{"compound": "BaZnSnS₄", "space_group": "Fdd2", "method": "HSE06 hybrid DFT", "computed band gap [eV]": 3.42, "measured": "band gap = 3.25 eV (orthorhombic)"}
{"compound": "LaPdAuSi₂", "space_group": "I4̄m2", "method": "r2SCAN meta-GGA", "computed band gap [eV]": 0.00}